DFT results

Q: What does OFR2 give for C3 Ta1 Ti2 [P-3m1]?
A: The average DOS within approximately ±0.2 eV of the Fermi level is 0.258 states/eV per atom.

Q: What does r2SCAN give for the (11-20) surface of Nb4AlC2As [P-6m2] (4.8 Å film)?
A: The average DOS within approximately ±0.2 eV of the Fermi level is 0.584 states/eV per atom.

Q: What does HSE06 give for Pt3Ag2 [P-3m1]?
A: The average DOS within approximately ±0.2 eV of the Fermi level is 0.485 states/eV per atom.

Task: estimate the r2SCAN result for a (001) film of Sr3AgIn (about 11 Å thick ({110} on the underlying tetragonal axes), with Tl for the outermost In) (remark: doubtful).
Answer: average DOS within approximately ±0.2 eV of the Fermi level 0.913 states/eV per atom

Q: What does r2SCAN give for the (0001) surface of TiZn3 [P63/mmc] (8.5 Å film)?
A: The average DOS within approximately ±0.2 eV of the Fermi level is 0.790 states/eV per atom.

Task: estimate the r2SCAN+SOC result for Mo3 Ta3 W2(010) surface [Immm] (11.2 Å thick film) (remark: doubtful).
Answer: average DOS within approximately ±0.2 eV of the Fermi level 0.598 states/eV per atom

Task: estimate the PBEsol result for In1 Zr3(0001) surface [P6_3/mmc] (10.3 Å thick film).
Answer: average DOS within approximately ±0.2 eV of the Fermi level 1.553 states/eV per atom

Task: estimate the LDA result for Al1 Ge1 Sc1(100) surface [P4/nmm] (15.4 Å thick film).
Answer: average DOS within approximately ±0.2 eV of the Fermi level 0.589 states/eV per atom

Task: estimate the r2SCAN result for Ga1 La2 Te1 [Cmcm].
Answer: average DOS within approximately ±0.2 eV of the Fermi level 0.657 states/eV per atom

Task: estimate the vdW-DF-C09 result for a sheet of Se4 Sn1 Ti1 [C2/m] (1 ML).
Answer: average DOS within approximately ±0.2 eV of the Fermi level 0.235 states/eV per atom

Task: estimate the PBEsol+D3(BJ) result for ordered Cd0.8Hg0.2O(001) surface [I4/m] (9.4 Å thick film) (remark: doubtful: the average over energy may be far from the value at the Fermi level itself, and can even change the other way).
Answer: average DOS within approximately ±0.2 eV of the Fermi level 0.326 states/eV per atom

Q: What does r2SCAN give for the (110) surface of Ti2MoAl [P4/mmm] (13.7 Å film)?
A: The average DOS within approximately ±0.2 eV of the Fermi level is 0.893 states/eV per atom.